DFT results

Q: What does PBEsol give for a (110) thin film of TiRh$_{8}$ (~11 Å thick ({100} of the parent cubic lattice), outermost Rh replaced by Ru)?
A: The electron work function is 4.95 eV.

Q: What does r2SCAN+SOC give for BaCuZn2 [R-3m] (remark: doubtful: it includes the strain energy of another functional's geometry)?
A: The formation energy from the elements is -0.17 eV/atom.

Q: What does optPBE-vdW give for La2NiGaO6 [C2/m]?
A: The max. atomic spin moment m$_{s}$ is 0.755 μB.

Q: What does PBEsol give for HgSb$_{2}$(110) [I4$_{1}$/amd, tetragonal] (8.2 Å slab)?
A: The valence band maximum below the vacuum level is 4.22 eV.